Q: What does PET-OMat-S+D3(BJ) (machine-learned potential) give for Te substituting for Bi in Na3Bi in Fm-3m (1 in 8)?
A: The substitution energy is -1.20 eV.